DFT results

| formula | symmetry | functional | remark | result |
|---|---|---|---|---|
| BeCdSSe | R3m | r²SCAN | doubtful: two programs disagree under PBEsol | κ_ph ∥ c at 300 K 4.760 W/(m·K) |
| MoNiAl | P6̄m2 | LDA | - | ΔH_f -0.12 eV per atom |